{"compound": "clean copper (111) surface", "system": "reaction Ta(NMe2)5 → Ta(NMe2)4* + NMe2* (dissociative adsorption), 0.88 nm² cell", "method": "r2SCAN+rVV10", "remark": "crowded by its periodic images", "transition-state interatomic distance of the Ta–N bond broken in the reaction [angstrom]": 2.97, "lower bound on the TS imaginary frequency [cm-1]": 158}
{"compound": "alpha-alumina", "system": "complex formed by Si substituting for Al and Zn substituting for Al, charge -1, spin 1/2, about C1 symmetry, nucleus: O with 1 Si at 1.74 Å and 3 Al at 1.89 to 2.08 Å, 1.74 Å from the atom with the most spin", "method": "DD-PBE0 on HSE06 geometries", "remark": "this charge is never the stable one; the sign means little, as η is near 1", "¹⁷O quadrupole coupling constant [MHz]": -3.03}